Relaxed structures from a DFT study of interstitial H in amorphous In-Al-Zn oxide (In:Al:Zn = 3:1:2)

They can include metastable forms and reference structures, such as a clean host or a free molecule. Learned potentials proposed many of the starting structures, and made any amorphous part.

A periodic cell (Al11HIn33O88Zn22, charge -1), relaxed in HSE06:
155
Lattice="12.5392 0 0 0 12.5392 0 0 0 12.5392" pbc="T T T"
O 0.684 3.573 0.137
Zn 9.812 0.486 0.248
O 10.161 4.173 0.337
O 4.357 3.737 0.363
O 5.878 0.814 0.73
O 11.684 0.908 0.836
Zn 4.034 0.024 1.021
O 7.926 10.248 1.002
Zn 0.008 11.553 1.001
O 2.748 1.477 1.146
H 2.719 5.946 1.145
O 12.38 6.082 1.069
Zn 1.506 7.172 1.1
In 10.439 7.05 1.211
Zn 5.878 2.648 1.306
O 8.362 7.389 1.334
O 6.088 5.482 1.411
Zn 6.94 11.933 1.479
O 4.501 8.475 1.663
In 6.522 8.959 1.741
O 8.729 0.198 1.821
In 9.793 10.513 1.878
O 1.637 10.66 1.898
Al 9.886 3.888 2.028
O 11.077 8.844 1.956
In 0.498 4.361 2.141
In 4.157 4.986 2.173
O 8.503 2.939 2.417
Zn 2.826 9.09 2.428
O 11.385 3.247 2.672
O 9.764 5.543 2.705
O 11.493 11.617 2.716
In 7.566 6.013 2.751
O 2.354 3.998 2.913
O 6.155 10.835 2.912
In 11.677 1.236 2.954
O 1.413 7.794 3.021
Al 8.516 1.356 3.119
O 5.062 3.073 3.065
O 3.748 12.391 3.118
In 3.084 2.014 3.171
Zn 1.818 11.809 3.407
O 6.948 7.919 3.586
Zn 12.208 8.708 3.578
O 1.02 1.004 3.798
O 4.037 6.211 3.831
Al 4.735 11.12 3.838
O 9.088 10.584 3.893
O 0.135 5.314 4.138
O 9.919 1.005 4.153
O 7.123 1.124 4.162
Zn 10.876 6.034 4.229
O 3.83 9.595 4.15
Zn 5.065 7.748 4.28
O 7.381 4.861 4.419
In 2.059 6.148 4.43
Zn 10.634 11.516 4.518
O 10.618 7.878 4.658
In 6.422 3.067 4.751
In 8.657 8.753 4.784
Zn 7.432 11.776 4.929
O 0.284 9.854 5.054
O 3.248 2.023 5.289
O 5.194 11.57 5.49
In 2.259 9.555 5.596
O 2.157 11.737 5.618
O 11.778 2.281 5.708
Zn 8.644 4.911 5.862
O 2.312 7.54 5.904
O 7.389 9.992 5.901
In 0.596 0.708 5.963
In 12.458 4.189 6.009
O 2.012 4.519 5.999
O 10.586 5.295 6.106
O 8.412 7.061 6.104
O 5.066 4.019 6.203
O 11.395 12.082 6.172
In 3.749 0.297 6.325
In 9.838 1.421 6.271
Al 3.375 3.468 6.288
O 5.466 7.776 6.26
O 8.22 3.01 6.366
O 8.399 12.418 6.63
In 10.424 7.326 6.934
O 9.92 9.448 6.895
In 5.579 9.914 6.862
In 11.88 10.126 6.949
Zn 3.68 7.261 7.138
Al 6.973 7.308 7.069
O 3.591 9.551 7.328
O 5.187 1.097 7.485
O 12.286 8.057 7.457
Zn 6.882 0.29 7.814
Al 5.407 4.765 7.803
O 6.894 5.711 7.796
O 1.414 0.975 7.865
In 8.417 10.48 7.854
O 3.366 2.907 7.981
O 12.352 3.833 8.111
O 10.252 1.81 8.325
Zn 7.787 2.946 8.275
O 4.062 5.791 8.262
O 7.172 8.539 8.289
O 6.327 11.065 8.441
Al 4.753 2.144 8.821
O 0.159 10.622 8.809
In 1.502 2.87 8.932
Al 10.836 3.367 8.908
O 5.912 3.476 8.895
O 9.818 6.904 8.918
Al 3.299 9.549 9.065
O 7.802 1.242 9.24
Zn 8.268 5.802 9.197
O 2.435 8.047 9.249
O 9.177 4.032 9.261
In 0.396 8.029 9.384
O 9.445 11.453 9.445
O 3.002 11.227 9.477
In 1.207 12.262 9.609
Al 9.605 0.725 9.652
In 2.821 5.976 10
Zn 6.598 8.798 10.099
O 4.691 9.321 10.123
O 11.388 0.476 10.283
O 4.865 1.161 10.279
O 2.592 3.958 10.361
O 0.728 6.203 10.353
Al 10.036 7.785 10.411
O 11.401 8.837 10.451
In 11.283 10.893 10.549
In 4.885 11.507 10.499
O 11.391 3.466 10.569
O 1.493 1.552 10.661
O 8.597 8.7 10.807
O 7.612 5.597 11.041
In 6.832 1.195 11.235
O 6.841 11.655 11.242
O 9.138 1.516 11.31
O 4.389 6.347 11.266
In 8.864 3.723 11.401
Zn 8.344 10.495 11.611
O 0.601 11.303 11.65
In 12.199 1.878 11.661
In 12.015 5.168 11.672
O 10.384 6.618 11.684
In 5.769 4.949 11.895
O 6.94 3.139 12.047
In 2.644 2.845 12.127
Zn 7.839 7.244 12.052
In 4.25 8.27 12.111
O 6.303 8.432 12.079
O 3.93 11.106 12.333
O 10.16 11.114 12.346
O 2.201 8.461 12.376
Zn 2.135 10.406 12.413
